Compound, Symmetry, System, Method, Remark, Result
molybdenum, Im-3m, "pair of substitutional ruthenium (replacing molybdenum) and interstitial hydrogen atoms, 108-site supercell, 2.85 Å apart, sharing 2 host neighbours, H beside 4 Mo", PBEsol on rescaled r2SCAN geometries, not checked against measurements, binding energy (positive if they attract) 0.001 eV
amorphous In-Ga oxide (In:Ga = 3:1), -, "O atom (neighbours In at 2.14 Å (which has 5 O), In at 2.21 Å (5 O), In at 2.27 Å (5 O), In at 2.31 Å (6 O)), defect-free, quenched sample 6", r2SCAN ΔSCF, not checked against measurements; a learned potential made the glass, core-level O 1s binding-energy shift (relative to its element's mean in the defect-free film) -0.12 eV
otherwise clean (10-10)-oriented GaN surface, -, "reaction Al(CH3)2* + H* → AlCH3* + CH4(g) (elimination from an adsorbed fragment; the group's CH3 leaves with the other site's H) at two bonded surface atoms (Ga-H and N-Al(CH3)2), 1.32 nm² cell", r2SCAN+rVV10, the surface rearranged as it relaxed, zero-point correction to the activation barrier (from the start of the path) -0.05 eV
(0001) surface of β-Si₃N₄ covered with NH₂ (6.0 nm⁻²) and NH (6.0 nm⁻²), -, "reaction N-SiHCl2* + N → N-SiCl2* + NH (hydrogen abstraction by a radical; following N-H* + SiHCl3 → N-SiHCl2* + HCl; the grafted Si is bonded to one NH of the surface), 1.50 nm² cell", RPBE//r2SCAN+rVV10, not checked against measurements, "reaction energy (from the separated reactants to the separated products) 0.01 eV; reaction energy (from the separated reactants to the adsorbed products, before desorption) 0.03 eV; desorption energy of the gaseous product -0.02 eV"
surface reaction Si₃H₈* → SiH₃SiH₂* + SiH₃* over Si-terminated tetragonal WSi₂(112) pre-covered by 9.6 adsorbed CO per square nanometre, -, 1.24 nm² cell, RPBE//rev-vdW-DF2, "the layer has a lower arrangement that the search missed; the surface itself rearranges; counts from the reactant's rearranged layer; the search may have missed a lower arrangement of the layer; may include a further rebuilding of the surface; the layer is metastable; a lower path may have been missed; no saddle, and the path may rise further", energy of the proposed path's top relative to the gas-phase reactant 3.31 eV
bixbyite diindium trioxide, -, "Os-on-In substitution (OsIn), charge +1, spin 1, on the In site with 6 O at a mean 2.18 Å, about Ci symmetry, nucleus: O with 1 Os at 1.99 Å and 3 In at 2.22 to 2.29 Å, 1.99 Å from the atom with the most spin, mean of 2 alike", PBEsol on HSE06 geometries, -, isotropic ¹⁷O hyperfine coupling a 0.44 MHz; axial ¹⁷O hyperfine coupling b (A∥ = a + 2b) 4.54 MHz; quadrupole coupling eQVzz/h of ¹⁷O -2.52 MHz; net spin on the atom (in its Voronoi cell) 0.125 electrons
aqueous cleavage of the Si-H bond of Si(CH3)3-H (a cluster model of hydrogen-rich SiC or SiCO) by water, -, "3 further explicit waters, in pure water, direct path with no adduct", ωB97M-V/SMD//B3LYP-D4, this method missed its lab check, "Gibbs energy barrier at 25 °C (largest rise from the reactants or any minimum reached first) 164.2 kJ/mol; log10 of the Eyring rate per bond in s⁻¹ (25 °C, in pure water) -16.0"
aluminium antimonide, F-43m, "Sb_Al at the Sb core of the 90° Shockley partial dislocation, Burgers vector 1/6⟨112⟩, line along ⟨110⟩, glide plane (111), core structure: glide set, with the double-period reconstruction, one defect per 17.5 Å of line", dielectric-dependent r2SCAN hybrid on r2SCAN geometries, "the same calculation in r2SCAN missed its lab check in Si; includes the potential of a charged line, which depends on the cell", "binding energy to the dislocation (positive if they attract, Fermi level at mid-gap, charge -2 at the core and +1 in the bulk) 1.54 eV"
amorphous oxide of In and Ga in the atomic ratio 1:2, -, "O atom (bonded to 2 In and 2 Ga; 2.64 Å from the defect) at an O vacancy (charge +2; the missing O was bonded to 3 Ga; nearest metals Ga at 1.8 Å, Ga at 2.1 Å, Ga at 2.8 Å, In at 3.1 Å and Ga at 3.5 Å)", HSE06 on r2SCAN geometries, such values missed their lab check; a learned potential made the glass, quadrupole coupling C_Q of ¹⁷O 2.23 MHz
aluminium nitride, -, "Be-Mg pair (BeAl–MgAl), charge 0, spin 1, about C1 symmetry, nucleus: Al with 4 N at 1.87 to 1.90 Å, 1.89 Å from the atom with the most spin", r2SCAN on HSE06 geometries, -, quadrupole coupling eQVzz/h of ²⁷Al 4.92 MHz; net spin on the atom (in its Voronoi cell) -0.003 electrons
aluminium arsenide, F-43m, "Al recoil, bonded to 4 As, 144-atom cell at 0 K, kicked about 3° off [-1-1-1], 68° from pointing at a bonded neighbour, on a line that passes 2.1 Å from the As atom 4.2 Å ahead, one trajectory after a recoil of 9.09 eV", r2SCAN molecular dynamics, -, distance of the struck atom from its site (at 405.35 fs) 4.71 Å
one C atom on free-standing graphene with a four-atom hole (one C and its three neighbours), -, -, r2SCAN+rVV10, "not checked against measurements; roughly relaxed, and needn't be a minimum or a saddle", energy relative to the free atom (held at the neck of the widest channel) -2.61 eV